When Sr2MnHfO6 (I4/m) is calculated with HSE06, the calculated E_g is 3.50 eV. We ran HSE06 on NiTeO3 (Pnma) and found that its calculated E_g is 3.80 eV. We ran r2SCAN+rVV10 on Cs2SiSe2S(20-1) (C2/m) and found that its surface energy σ is 0.24 J/m^2. When ZrHf2GeO8 (I-42m) is calculated with DD-RSH-CAM with spin-orbit coupling, the offset of the lowest direct gap above the band gap calculated with DD-RSH-CAM is 0.09 eV. We ran Boltzmann equation in r2SCAN+rVV10 on ThBa3Se7 (Imm2) and found that its off-diagonal fraction κ_OD/κ_L at 300 K (BTE, r2SCAN) is 8.38 %, its lattice thermal conductivity anisotropy ratio κ_max/κ_min at 300 K (BTE, r2SCAN) is 1.34, its lattice contribution to the thermal conductivity along the least conducting axis at 300 K, calculated by solving the BTE with the r²SCAN functional is 1.32 W m-1 K-1, its mean fractional phonon linewidth at T = 300 K from r²SCAN Boltzmann transport calculations is 1.88 % and its average κ_L at 300 K (BTE, r2SCAN) is 1.50 W m-1 K-1. We ran HSE06 on TiCa6O8 (Fm-3m) and found that its magnetic moment per atom is 0.00 μB/atom. When Ga3Pt8La3 (C2/m) is calculated with r2SCAN, the density ρ is 13.26 g/cm3, the formation energy ΔE_cp relative to the most competing phases is -5 meV/atom, the E_coh per atom is 5.76 eV/atom and the Fermi-level density of states is 0.32 per eV per atom. We ran r2SCAN on NaH2AsO4·H2O (P212121) and found that its B_0 is 32 GPa. We ran HSE06 on ZnCu2SiTe2S2 (C2) (remark: with a line 92% as strong at 429 cm⁻¹) and found that its frequency ω of the mode with the highest IR intensity at the HSE06 level is 481 cm^-1. We ran r2SCAN on Pt3Ru (P4/mmm) and found that its cell volume per atom is 14.8 A^3/atom. When BeCdS2 (I-42d) (carriers: electrons) is calculated with PBEsol, with HSE06's band energies, the electron mobility along the highest-mobility axis (full matrix elements) is 240 cm2/V·s, the μ_n in the basal plane of a hexagonal, trigonal or tetragonal structure is 240 cm2/V·s, the electron mobility along the c axis of a tetragonal, trigonal or hexagonal crystal is 200 cm2/V·s, the weighted electron mobility μ(m*_DOS/m_e)^(3/2) is 33 cm2/V·s, the electron momentum scattering time is 37 fs and the n-type Seebeck coefficient magnitude predicted by that model for 10¹⁸ carriers/cm³ is 290 uV/K. We ran r2SCAN+D4 on orthorhombic SiAs2 (Pbam) and found that its sliding energy barrier is 0.72 meV/Å^2 and its sliding barrier ΔE_slide (larger value if there are two inequivalent gaps) is 0.72 meV/Å^2. When TiNiPr2O6 (P21/c) is calculated with r2SCAN+U, the formation energy per atom is -3.18 eV/atom. When Al2Ca5As6(120) (Pbam) is calculated with r2SCAN+rVV10 (remark: perhaps lowered by a distortion), the surface energy σ is 1.01 J/m^2. We ran anisotropic Eliashberg theory in r2SCAN on Sc5AsSe4 (I4/m) and found that its Tc within anisotropic Migdal-Eliashberg theory at the r2SCAN level is 2.0 K. When RuHf8Te6 (Pmmn) is calculated with r2SCAN, the B_0 is 65 GPa. We ran PBEsol, for the best-conducting or the mean polarisation on Ga8Se (I4/mmm) (wavelength: 555, thickness: 200) and found that its lowest plasmon energy for the electric field along the most conductive direction or averaged over directions is 13.56 eV. When MgCu2-type Ni2Sc is calculated with phonons alone in r2SCAN, at 300 K, the electronic mean free path ℓ at T = 300 K calculated with r²SCAN is 5.8 nm. We ran r2SCAN+rVV10 on SnZr2Y (Cmcm) and found that its density ρ is 6.35 g/cm3, its formation energy ΔE_cp relative to the most competing phases is -10 meV/atom, its E_coh per atom is 5.48 eV/atom and its Fermi-level density of states is 0.50 per eV per atom. When MnK4O4 (P-1) is calculated with r2SCAN (remark: without LO-TO splitting), the highest-frequency Γ mode without LO–TO splitting is 690 cm^-1. When In2Se2S (Cc) (temperature: 300) is calculated with Boltzmann equation in PET-MAD, on a structure that the potential relaxed and DFT didn't, the off-diagonal fraction κ_OD/κ_L at 300 K (phonon Boltzmann transport, MLFF) is 2.40 %, the 4ph share of the total scattering rate of heat-carrying phonons at 300 K (phonon BTE with an ML potential) is 12.8 %, the phonon mean free path at which the normalized cumulative κ_L reaches 0.5 (BTE with an MLFF, T = 300 K) is 50.1 nm, the lattice thermal conductivity κ_a at 300 K (Boltzmann transport, ML potential) is 3.07 W m-1 K-1, the MLIP-BTE κ_l ∥ b at 300 K is 2.18 W m-1 K-1 and the lattice thermal conductivity κ_L in the c direction at 300 K from the phonon BTE with a machine learning interatomic potential is 3.21 W m-1 K-1. We ran r2SCAN on Cu2HgO4 (I41/a) and found that its magnetic moment per atom is 0.00 μB/atom. We ran r2SCAN+U on VHfBr6 (P-31m) and found that its maximum atomic magnetic moment μ_max is 2.51 Bohr magnetons, its spontaneous magnetization is 0.00 T and its energy change from FM to the most stable non-FM ordering is -16 meV per magnetic atom. We ran Boltzmann equation in r2SCAN+rVV10 on Ga4GeAs2Te (I-42m) and found that its off-diagonal fraction κ_OD/κ_L at 300 K (BTE, r2SCAN) is 0.80 %, its lattice thermal conductivity anisotropy ratio κ_max/κ_min at 300 K (BTE, r2SCAN) is 1.14, its lattice contribution to the thermal conductivity along the least conducting axis at 300 K, calculated by solving the BTE with the r²SCAN functional is 15.24 W m-1 K-1, its mean fractional phonon linewidth at T = 300 K from r²SCAN Boltzmann transport calculations is 0.69 % and its isotropically averaged lattice contribution to the thermal conductivity at 300 K (vdW-corrected r2SCAN) is 16.68 W m-1 K-1. When InCo4CuS8 (F-43m) is calculated with r2SCAN, the formation energy per atom is -0.55 eV/atom. When Cd2Si2SbAs3 (C2) is calculated with HSE06, the magnetic moment per atom is 0.00 μB/atom. We ran r2SCAN on GaCu5Pd2(113) (P4/mmm) and found that its surface energy σ is 1.56 J/m^2. We ran r2SCAN on Ca2OS(001) (Pmmn) and found that its surface energy σ is 0.57 J/m^2. We ran HSE06 on Al2Cu2SeS3 (C2) and found that its calculated E_g (direct) is 2.86 eV, its density ρ is 3.80 g/cm3 and its formation energy ΔE_cp relative to the most competing phases is 6 meV/atom. When the (011) surface of SrAl2O4 (P21) is calculated with r2SCAN, the surface energy σ is 1.48 J/m^2. When the (102) surface of HfPt3 (Pmmn) is calculated with r2SCAN, the surface energy σ is 2.00 J/m^2. When NbZrO4 (C2/m) is calculated with r2SCAN, the cell volume per atom is 14.0 A^3/atom.